With SevenNet-0 (machine-learned potential), we obtain for the neutral point defect Va_P (6-fold site) in zirconium iron phosphide ZrFe6P4 (P-6m2, #187) (pure-element reservoirs, 33-atom supercell) a formation energy of 2.7 eV.
Calculations on the point defect Li_Cu in Ag-Cu compound Ag5Cu (P-3m1, #164) (1 out of 4) with r2SCAN+rVV10 yield a density of states within about 0.4 eV of the Fermi level of 0.238 states/eV per atom.
With AM05, we obtain for the point defect Li_Ag in hcp Ag (P63/mmc, #194) (1 out of 36) (remark: doubtful: it includes the strain energy of another functional's geometry) a substitution energy of -0.5 eV.
With TASK, we obtain for LaBiO2Se (P21/m, #11) a calculated band gap of 3.5 eV.
With PET-OMAD-S (machine-learned potential), we obtain for the (100) surface of Sn3O4 (Pbam) (10.9 Å film) a surface energy of 0.3 J/m2.
Calculations on a sheet of manganese nickel oxide Mn2NiO8 (P-3, #147) (N = 2 layers) with HISS yield a largest spin moment on one atom of 1.673 μB.
With r2SCAN meta-GGA, we obtain for the tantalum copper germanide Ta5Cu4Ge4 (I4/m, #87) a density of states within about 0.4 eV of the Fermi level of 0.273 states/eV per atom.
Calculations on the neutral point defect C_i in niobium molybdenum silicide Nb2MoSi2 (P4/mbm, #127) (30-atom simulation cell) with DFT-LDA yield a density of states within about 0.4 eV of the Fermi level of 0.676 states/eV per atom.
With EAM (force field), we obtain for the (11-20) surface of CoCu3 (P-6m2) (3.7 Å film) a surface energy of 1.9 J/m2.
With r2SCAN meta-GGA, we obtain for the neutral point defect Va_Mo (site 1 of 2) in molybdenum vanadium telluride Mo3VTe8 (P-6m2, #187) (36-atom simulation cell) (remark: doubtful: the moment doesn't fit the electron count, so bands are partly filled on this k-mesh) a calculated gap between filled and empty levels of 0.000 eV.
With r2SCAN meta-GGA, we obtain for Ag2Nb2Se5S (Amm2, #38) a density of 6.636 g/cm³, a mean distance to the nearest neighbour of 2.586 Å, a lattice constant a of 8.191 Å, a lattice constant b of 3.523 Å and a lattice constant c of 14.37 Å.
With GGA-PBEsol, we obtain for a (110) slab of calcium lead hydride Ca3PbH2 (Cmcm, #63) (6.9 Å thick) (remark: doubtful) a work function of 3.0 eV.